Relaxed structures from a DFT study of vanadium (V, which isn't a vacancy) on Ti's site in TiO2 (P42/mnm)

They can include metastable forms, forms that only their symmetry keeps from distorting, and reference structures, such as a clean host or a free molecule. Many lattices were held, and may come from another functional. Learned potentials proposed many of the starting structures, and made any amorphous part.

A supercell with the defect (96 O, 47 Ti and 1 V atoms, charge +1), relaxed in r2SCAN:
144
Lattice="0 9.1924 8.8595 9.1924 0 -8.8595 0 9.1924 -8.8595" pbc="T T T"
O 7.794 7.784 -14.771
O 8.289 10.081 -13.29
Ti 6.88 11.469 -13.288
O 7.793 7.784 -11.808
Ti 4.594 9.172 -11.822
O 5.997 10.585 -11.809
O 7.791 12.386 -11.812
Ti 9.129 13.828 -11.832
Ti 6.917 6.877 -10.352
O 8.296 5.494 -10.334
O 5.501 8.283 -10.336
O 3.702 10.085 -10.335
O 8.289 10.081 -10.329
Ti 6.897 11.491 -10.337
O 5.504 12.899 -10.337
O 8.277 14.698 -10.339
O 7.8 3.194 -8.866
O 3.196 7.793 -8.863
Ti 9.151 9.149 -8.852
Ti 4.631 9.174 -8.878
O 5.994 10.586 -8.857
O 7.796 12.383 -8.853
O 5.989 5.991 -8.849
O 7.779 7.781 -8.836
O 8.293 0.891 -7.389
Ti 6.918 2.312 -7.38
O 5.508 3.71 -7.382
O 3.71 5.502 -7.379
O 8.279 5.508 -7.38
Ti 6.82 6.836 -7.399
Ti 2.305 6.897 -7.385
O 0.894 8.289 -7.389
O 5.492 8.288 -7.367
O 3.688 10.09 -7.393
O 8.286 10.074 -7.366
Ti 2.214 11.494 -7.376
Ti 6.899 11.495 -7.382
O 5.491 12.884 -7.385
O 8.293 14.684 -7.385
Ti 6.915 16.071 -7.368
Ti 4.517 9.248 -5.954
O 5.999 1.395 -5.912
O 3.212 3.202 -5.918
O 7.794 3.196 -5.904
Ti 4.642 4.63 -5.902
Ti 9.139 4.648 -5.887
O 1.399 5.993 -5.911
O 3.199 7.796 -5.899
Ti 0.007 9.189 -5.905
O 1.392 10.591 -5.901
O 5.991 10.58 -5.9
O 3.187 12.388 -5.912
O 7.792 12.387 -5.907
Ti 4.597 13.785 -5.906
O 5.999 15.181 -5.91
O 6.011 6.016 -5.845
O 7.762 7.777 -5.805
O 3.713 0.906 -4.429
Ti 2.39 2.379 -4.429
O 0.915 3.699 -4.43
O 5.496 3.693 -4.429
O 3.694 5.488 -4.431
O 8.277 5.515 -4.43
Ti 2.283 6.871 -4.431
V 6.886 7.122 -4.431
O 0.892 8.289 -4.429
O 5.538 8.265 -4.43
O 3.7 10.087 -4.43
O 8.308 10.104 -4.43
Ti 6.874 11.464 -4.429
Ti 2.286 11.567 -4.43
O 0.886 12.903 -4.43
O 5.488 12.885 -4.429
O 3.696 14.683 -4.431
O 8.297 14.68 -4.43
Ti 6.909 16.068 -4.43
O 5.499 17.477 -4.43
O 7.761 7.776 -3.055
Ti 0.006 4.575 -2.952
Ti 4.637 4.636 -2.959
O 6.009 6.016 -3.014
O 3.2 7.797 -2.962
Ti 0.003 9.194 -2.954
O 1.392 10.591 -2.958
O 5.992 10.582 -2.959
O 7.794 12.388 -2.953
Ti 4.594 13.789 -2.954
O 1.394 15.187 -2.952
O 3.197 16.984 -2.953
O 3.211 3.203 -2.941
O 1.4 5.994 -2.948
Ti 4.521 9.251 -2.905
O 3.187 12.388 -2.947
O 5.999 15.181 -2.95
Ti 2.32 2.277 -1.454
O 0.904 3.696 -1.473
O 3.71 5.503 -1.48
Ti 6.82 6.836 -1.462
Ti 2.307 6.905 -1.476
O 0.895 8.29 -1.471
O 5.495 8.291 -1.493
O 3.69 10.092 -1.467
O 8.287 10.076 -1.493
Ti 2.215 11.495 -1.484
Ti 6.902 11.503 -1.476
O 0.886 12.89 -1.479
O 5.492 12.886 -1.475
O 3.697 14.684 -1.475
Ti 2.299 16.088 -1.479
O 0.883 17.476 -1.492
O 1.394 1.395 -0.009
O 3.191 3.192 0.003
Ti 0.033 4.607 -0.003
Ti 4.561 4.56 0.001
O 1.403 5.995 0
O 5.989 5.992 -0.012
O 3.2 7.797 0.002
O 7.779 7.782 -0.022
Ti 9.15 9.15 -0.007
Ti 4.645 9.189 0.019
O 1.394 10.587 0.008
O 5.998 10.59 -0.002
O 3.191 12.384 -0.002
Ti 0.016 13.787 0.003
Ti 4.56 13.753 -0.002
O 1.399 15.183 0
O 0.888 3.7 1.479
O 3.701 5.494 1.474
Ti 2.32 6.91 1.479
O 0.887 8.286 1.492
O 5.503 8.286 1.477
O 3.704 10.088 1.475
Ti 2.318 11.472 1.454
O 0.901 12.886 1.473
O 1.396 5.997 2.95
O 3.2 7.795 2.956
Ti 4.603 9.186 2.962
Ti 0.087 9.275 2.956
O 1.418 10.599 2.962
Ti 0.002 13.767 2.952
Ti 2.276 6.876 4.429
O 0.902 8.299 4.43
Ti 0.083 9.277 5.903
O 1.417 10.6 5.897
